Si(111), with one H on each top Si atom, ordered monolayer of the alkyne C14H26 (Si-H* + R-C≡CH → Si-CH=CHR*, R = dodecyl), 3.13 molecules per nm², 2 per cell
functional: optB88-vdW on rev-vdW-DF2 geometries
remark: not checked against measurements
reaction energy per molecule relative to the uncoated surface and gas-phase molecules (negative = favorable): -3.26 eV

bare Ir(111), ordered monolayer of the thiol C12H26S (R-SH → RS* + ½ H2, R = dodecyl), 5.24 molecules per nm², 1 per cell
functional: BEEF-vdW on rev-vdW-DF2 geometries
remark: not checked against measurements; a thicker slab probably binds a little more strongly
reaction energy per molecule relative to the uncoated surface and gas-phase molecules (negative = favorable): -2.11 eV

bare α-Al2O3(0001), ordered monolayer of the thiol C11H24S (R-SH → RS* + H*, R = undecyl, H* on a surface anion), 5.11 molecules per nm², 1 per cell
functional: rev-vdW-DF2
remark: not checked against measurements
reaction energy per molecule relative to the uncoated surface and gas-phase molecules (negative = favorable): -2.22 eV
SAM formation energy per area vs the unfunctionalized surface and gas-phase precursor (favorable when negative): -11.3 eV/nm²

bare wurtzite ZnO(10-10), ordered monolayer of the phosphonic acid C7H9O3P (R-PO(OH)2 → RPO3H* + H*, R = benzyl, H* on a surface anion), 3.98 molecules per nm², 2 per cell
functional: r²SCAN+rVV10 on rev-vdW-DF2 geometries
remark: not checked against measurements; protons moved, so the layer isn't quite the equation's product
reaction energy per molecule relative to the uncoated surface and gas-phase molecules (negative = favorable): -3.57 eV

adsorbate-free Mo(110) surface, ordered monolayer of the carboxylic acid C3H6O2 (R-COOH → RCOO* + ½ H2, R = ethyl), 4.09 molecules per nm², 2 per cell
functional: BEEF-vdW on rev-vdW-DF2 geometries
remark: not checked against measurements; a carboxylate has bent over, and binds through its carbon too
reaction energy per molecule relative to the uncoated surface and gas-phase molecules (negative = favorable): -1.83 eV

clean monoclinic HfO2(-111), ordered monolayer of the phosphonic acid C6H6F9O3P (R-PO(OH)2 → RPO3H* + H*, R = 1H,1H,2H,2H-perfluorohexyl, H* on a surface anion), 3.44 molecules per nm², 3 per cell
functional: r²SCAN+rVV10 on rev-vdW-DF2 geometries
remark: not checked against measurements
reaction energy per molecule relative to the uncoated surface and gas-phase molecules (negative = favorable): -4.00 eV

bare (111) surface of Cu2O, ordered monolayer of the carboxylic acid C11H5F17O2 (R-COOH → RCOO* + H*, R = 1H,1H,2H,2H-perfluorodecyl, H* on a surface anion), 2.15 molecules per nm², 2 per cell
functional: r²SCAN+rVV10 on rev-vdW-DF2 geometries
remark: not checked against measurements; a non-stoichiometric surface may be more stable; protons moved, so the layer isn't quite the equation's product; includes a rearrangement of the surface
reaction energy per molecule relative to the uncoated surface and gas-phase molecules (negative = favorable): -2.39 eV

adsorbate-free Cu(111) surface, ordered monolayer of the alcohol C8H18O (R-OH → RO* + ½ H2, R = octyl), 3.64 molecules per nm², 1 per cell
functional: BEEF-vdW on rev-vdW-DF2 geometries
remark: not checked against measurements
reaction energy per molecule relative to the uncoated surface and gas-phase molecules (negative = favorable): -0.51 eV
φ (uncoated substrate): 4.99 eV

SiO2(0001) (α-quartz, 9.7 geminal SiOH/nm²), ordered monolayer of the aminosilane C12H29NSi (O-H* + R-SiMe2(NMe2) → O-SiMe2R* + HNMe2, R = octyl), 1.95 molecules per nm², 2 per cell
functional: r²SCAN+rVV10 on rev-vdW-DF2 geometries
remark: not checked against measurements
reaction energy per molecule relative to the uncoated surface and gas-phase molecules (negative = favorable): -1.07 eV

adsorbate-free W(110) surface, ordered monolayer of the phosphonic acid C10H6F17O3P (R-PO(OH)2 → RPO3* + H2, R = 1H,1H,2H,2H-perfluorodecyl), 3.54 molecules per nm², 1 per cell
functional: optB88-vdW on rev-vdW-DF2 geometries
remark: not checked against measurements
reaction energy per molecule relative to the uncoated surface and gas-phase molecules (negative = favorable): -4.57 eV

adsorbate-free Ru(0001) surface, ordered monolayer of the phosphonic acid C8H19O3P (R-PO(OH)2 → RPO3H* + ½ H2, R = octyl), 4.54 molecules per nm², 2 per cell
functional: optB88-vdW on rev-vdW-DF2 geometries
remark: not checked against measurements
reaction energy per molecule relative to the uncoated surface and gas-phase molecules (negative = favorable): -3.02 eV

bare (100) surface of TiN, ordered monolayer of the carboxylic acid C3H6O2 (R-COOH → RCOO* + ½ H2, R = ethyl), 3.74 molecules per nm², 1 per cell
functional: rev-vdW-DF2
remark: not checked against measurements
reaction energy per molecule relative to the uncoated surface and gas-phase molecules (negative = favorable): -2.37 eV
SAM formation energy per area vs the unfunctionalized surface and gas-phase precursor (favorable when negative): -8.8 eV/nm²
φ (uncoated substrate): 3.20 eV

adsorbate-free Au(111) surface, ordered monolayer of the thiol C6HF5S (R-SH → RS* + ½ H2, R = pentafluorophenyl), 3.92 molecules per nm², 2 per cell
functional: BEEF-vdW on rev-vdW-DF2 geometries
remark: not checked against measurements; without the metal adatoms that real thiolates bind; without the herringbone reconstruction
reaction energy per molecule relative to the uncoated surface and gas-phase molecules (negative = favorable): -0.13 eV

adsorbate-free Co(0001) surface, ordered monolayer of the phosphonic acid C11H25O4P (R-PO(OH)2 → RPO3H* + ½ H2, R = 11-hydroxyundecyl), 3.81 molecules per nm², 1 per cell
functional: optB88-vdW on rev-vdW-DF2 geometries
remark: not checked against measurements
reaction energy per molecule relative to the uncoated surface and gas-phase molecules (negative = favorable): -3.09 eV

clean monoclinic ZrO2(-111), ordered monolayer of the thiol C8H18S (R-SH → RS* + H*, R = octyl, H* on a surface anion), 2.25 molecules per nm², 1 per cell
functional: optB88-vdW on rev-vdW-DF2 geometries
remark: not checked against measurements
reaction energy per molecule relative to the uncoated surface and gas-phase molecules (negative = favorable): -2.36 eV

clean (101) facet of anatase-phase TiO2, ordered monolayer of the phosphonic acid C11H25O4P (R-PO(OH)2 → RPO3H* + H*, R = 11-hydroxyundecyl, H* on a surface anion), 2.58 molecules per nm², 1 per cell
functional: r²SCAN+rVV10 on rev-vdW-DF2 geometries
remark: not checked against measurements
reaction energy per molecule relative to the uncoated surface and gas-phase molecules (negative = favorable): -3.42 eV